Q: What does r2SCAN+rVV10 give for Tl2Sn2S3 (C2/c)?
A: The ΔH_f is -0.49 eV per atom.

Task: estimate the r2SCAN+rVV10 result for Ho2GaSb4 (P-4m2).
Answer: ΔH_f -0.72 eV per atom

Task: estimate the PBEsol result for ErAl2Si2 (P-3m1).
Answer: ΔH_f -0.38 eV per atom

Task: estimate the r2SCAN result for beta-tin(II) tetraborate.
Answer: ΔH_f -2.37 eV per atom